{"formula": "tantalum carbide", "sg": "Fm-3m, cubic", "case": "randomly located tantalum vacancy defects (V_Ta), 2.9 defects per 100 lattice sites, i.e. 6% of the Ta sublattice", "xc": "PBEsol", "typical Ta–Ta nearest-neighbor distance [Å]": 3.07, "typical distance d(Ta–C) to the closest C atom [Å]": 2.17, "typical C–C nearest-neighbor distance [Å]": 3.10}